WOBr3* dissociation to WOBr2* + Br* at the (110) surface of tungsten | RPBE//rev-vdW-DF2 (remark: a bond is so stretched that an adsorbate may be little more than its pieces; the barrier may be too low, as DFT didn't follow the whole path; the path may not begin at the reactant's pose; DFT didn't follow the whole path) | Ea from the adsorbed reactant 0.23 eV
Zr + Pd system (two neutral atoms in free space), lowest-lying state found, measured from the free-atom dissociation limit | scalar-relativistic ωB97M-V (remark: not checked against measurements) | interaction energy ΔE_int at 2.2 Å -1.945 eV
CHC adsorbed on Si-terminated ZrSi2(021) (axes c < a < b) | optB88-vdW//rev-vdW-DF2 (remark: the same calculation in rev-vdW-DF2 missed its lab check) | formation energy referenced to gas-phase CH4 and H2 2.69 eV
a-Al2O3 (7.2 OH/nm²), reaction HfCl4 → HfCl3* + Cl*, cell footprint 1.11 nm², gas pressure set to 10 Pa | transition-state theory on ωB97M-V//r2SCAN+rVV10 (remark: r2SCAN+rVV10 missed its lab check on sticking probabilities; includes a surface proton's move; one patch of a glass that a learned potential made; other bonds change too; the product can fall back, so it assumes a further step that takes 1 s; the product is barely a minimum; the slab has a lower form) | log10 of the site-normalized net reaction rate in s⁻¹ at 150 °C, with competing channels neglected -1.7 | log10 of the site-normalized net reaction rate in s⁻¹ at 250 °C, with competing channels neglected -1.4 | log10 of the site-normalized net reaction rate in s⁻¹ at 350 °C, with competing channels neglected -1.2 | log10 of the site-normalized net reaction rate in s⁻¹ at 450 °C, with competing channels neglected -1.0